the reaction Rh(Me-amd)(CO)2* → Rh(CO)2* + Me-amd* on Rh(111) precovered with 10.2 H per nm², 1.57 nm² cell, Me-amd: N,N'-dimethylacetamidinate / harmonic transition-state theory on RPBE//rev-vdW-DF2 (remark: the barrier may be far too high, as the path may not begin at the reactant's lowest pose; DFT didn't follow the whole path; may be too fast, as any rise to the separated fragments isn't counted) / common logarithm of the reaction probability per surface collision from the gas phase at 300 °C, layer blocking not included: -7.6
breakdown of IrCl(CO)3* into IrCl(CO)2* and CO* on an Ir(111) surface carrying a preadsorbed Si layer of 7.8 atoms per nm², 1.03 nm² cell / harmonic transition-state theory on RPBE//rev-vdW-DF2 (remark: the barrier may be far too high, as the path may not begin at the reactant's lowest pose; only an estimate, as no saddle converged; may be too fast, as any rise to the separated fragments isn't counted) / log₁₀ of the surface reaction probability per collision from the gas phase at 300 °C: -3.8